Computed values

Crystal & System & Functional & Remark & Result \\
\hline
InGaZnO$_4$ (amorphous) & O atom (bonded to 2 In, 1 Ga and 1 Zn; 3.39 Å from the defect) at interstitial H (charge +1; as a hydroxyl; nearest metals In at 2.5 Å, In at 2.7 Å, In at 2.7 Å, Ga at 2.7 Å and Ga at 2.8 Å) & DFT (r2SCAN) & such values missed their lab check; a learned potential made the glass & quadrupole coupling C_Q of ¹⁷O 1.62 MHz; field-gradient asymmetry η 0.82 \\
amorphous In-Zn mixed oxide with a molar In-to-Zn ratio of 1:3 & O atom (bonded to 4 Zn at 1.90 to 2.06 Å), defect-free, quenched sample 2 & r2SCAN with semicore states & such values missed their lab check; a learned potential made the glass & quadrupole coupling C_Q of ¹⁷O 1.49 MHz \\
amorphous InGaZnO_x (In/Ga/Zn molar ratio 2/1/1) & O atom (bonded to 1 In, 1 Ga and 2 Zn; 2.70 Å from the defect) at interstitial H (charge +1; as a hydroxyl; nearest metals Zn at 2.3 Å, Ga at 2.4 Å, Zn at 2.9 Å, Zn at 3.0 Å and In at 3.0 Å) & LAK on r2SCAN geometries & such values missed their lab check; a learned potential made the glass; the structure isn't a minimum in HSE06 & quadrupole coupling C_Q of ¹⁷O 0.91 MHz \\
amorphous InGaZnO_x (In/Ga/Zn molar ratio 4/2/3) & O atom (bonded to 2 In and 2 Zn; 3.31 Å from the defect) at interstitial H (charge -1; as a hydroxyl; nearest metals Zn at 2.4 Å, In at 2.6 Å, In at 2.6 Å, In at 3.0 Å and In at 3.0 Å) & LAK on r2SCAN geometries & such values missed their lab check; a learned potential made the glass; it may ionize in a larger cell; metals trap two of the electrons, and in HSE06 such forms are almost never as stable as charge +1; includes a lasting rearrangement of the glass & quadrupole coupling C_Q of ¹⁷O -2.37 MHz \\